Task: estimate the MACE-MPA-0 (machine-learned potential) result for GaBiO4 (space group Cmmm).
Answer: volume 12.4 Å³/atom

Task: estimate the PET-OMat-S (machine-learned potential) result for InAl4PSb4 (space group I-4) (pressurized to 1 GPa).
Answer: volume 28.5 Å³/atom

Q: What does r²SCAN+D3(BJ) give for nitrogen (space group P63/mmc) (remark: doubtful: two programs disagree under rev-vdW-DF2)?
A: The volume is 20.1 Å³/atom.

Task: estimate the r²SCAN+D3(BJ) result for VS2H (space group R3m) (+2% uniaxial strain along [1-100]).
Answer: volume 13.2 Å³/atom